We ran r2SCAN+rVV10 on Ba2ScZrS6 in P21/c and found that its ωp is 1.73 eV, its Fermi velocity vF (rms) is 1.86 ×10⁵ m/s, its bulk resistivity × electron mean free path is 32.1 ×10⁻¹⁶ Ω m², its minimum plasma energy ħω_p is 1.71 eV, its ωp,max is 1.75 eV and its resistivity–mean free path product along the best axis is 30.5 ×10⁻¹⁶ Ω m².
We ran r²SCAN on Sc12Co6Zn in Im-3 and found that its ωp is 1.72 eV, its Fermi velocity vF (rms) is 1.55 ×10⁵ m/s, its bulk resistivity × electron mean free path is 28.8 ×10⁻¹⁶ Ω m² and its transport spin polarization is 4 %.
When La6CoRhIr2 in R3 is calculated with r²SCAN, the ωp is 2.42 eV, the Fermi velocity vF (rms) is 3.72 ×10⁵ m/s, the bulk resistivity × electron mean free path is 33.0 ×10⁻¹⁶ Ω m², the minimum plasma energy ħω_p is 2.29 eV, the ωp,max is 2.66 eV and the resistivity–mean free path product along the best axis is 27.6 ×10⁻¹⁶ Ω m².
When CuScGeTe3 in Cmcm is calculated with r2SCAN+rVV10, the ωp is 1.41 eV, the Fermi velocity vF (rms) is 4.03 ×10⁵ m/s, the bulk resistivity × electron mean free path is 105 ×10⁻¹⁶ Ω m², the minimum plasma energy ħω_p is 1.19 eV, the ωp,max is 1.66 eV and the resistivity–mean free path product along the best axis is 68.0 ×10⁻¹⁶ Ω m².
We ran r2SCAN+rVV10 on Y6ZnTe5 in C2/m and found that its ωp is 3.20 eV, its Fermi velocity vF (rms) is 5.57 ×10⁵ m/s, its bulk resistivity × electron mean free path is 27.2 ×10⁻¹⁶ Ω m², its minimum plasma energy ħω_p is 3.05 eV, its ωp,max is 3.35 eV and its resistivity–mean free path product along the best axis is 24.6 ×10⁻¹⁶ Ω m².
We ran r²SCAN on Pa2BeB10 in Pbam and found that its ωp is 3.33 eV, its Fermi velocity vF (rms) is 2.84 ×10⁵ m/s, its bulk resistivity × electron mean free path is 14.0 ×10⁻¹⁶ Ω m², its minimum plasma energy ħω_p is 3.10 eV, its ωp,max is 3.70 eV and its resistivity–mean free path product along the best axis is 12.1 ×10⁻¹⁶ Ω m².
When Y5ZrN6 in C2/m is calculated with r²SCAN, the ωp is 3.84 eV, the Fermi velocity vF (rms) is 7.83 ×10⁵ m/s, the bulk resistivity × electron mean free path is 26.5 ×10⁻¹⁶ Ω m², the minimum plasma energy ħω_p is 3.65 eV, the ωp,max is 4.14 eV and the resistivity–mean free path product along the best axis is 23.1 ×10⁻¹⁶ Ω m².
We ran r2SCAN+U on orthorhombic EuCrO3 and found that its ωp is 0.48 eV, its Fermi velocity vF (rms) is 0.55 ×10⁵ m/s, its bulk resistivity × electron mean free path is 135 ×10⁻¹⁶ Ω m², its minimum plasma energy ħω_p is 0.38 eV, its ωp,max is 0.56 eV and its resistivity–mean free path product along the best axis is 115 ×10⁻¹⁶ Ω m².
We ran r²SCAN on BaMg6Sn6 in Immm and found that its ωp is 3.95 eV, its Fermi velocity vF (rms) is 5.89 ×10⁵ m/s, its bulk resistivity × electron mean free path is 20.1 ×10⁻¹⁶ Ω m², its minimum plasma energy ħω_p is 2.90 eV, its ωp,max is 4.72 eV and its resistivity–mean free path product along the best axis is 14.5 ×10⁻¹⁶ Ω m².
We ran r²SCAN on Au3In2Ga in Cmcm and found that its ωp is 6.81 eV, its Fermi velocity vF (rms) is 10.4 ×10⁵ m/s, its bulk resistivity × electron mean free path is 11.7 ×10⁻¹⁶ Ω m², its minimum plasma energy ħω_p is 6.43 eV, its ωp,max is 7.06 eV and its resistivity–mean free path product along the best axis is 10.6 ×10⁻¹⁶ Ω m².
We ran r²SCAN on Rh2ZnB2 in I4/mmm and found that its ωp is 3.52 eV, its Fermi velocity vF (rms) is 4.69 ×10⁵ m/s, its bulk resistivity × electron mean free path is 20.2 ×10⁻¹⁶ Ω m², its minimum plasma energy ħω_p is 2.02 eV, its ωp,max is 4.07 eV and its resistivity–mean free path product along the best axis is 15.5 ×10⁻¹⁶ Ω m².
We ran r²SCAN on Sc3Pd4Zn in R-3m and found that its ωp is 5.36 eV, its Fermi velocity vF (rms) is 5.64 ×10⁵ m/s, its bulk resistivity × electron mean free path is 10.2 ×10⁻¹⁶ Ω m², its minimum plasma energy ħω_p is 5.28 eV, its ωp,max is 5.53 eV and its resistivity–mean free path product along the best axis is 9.79 ×10⁻¹⁶ Ω m².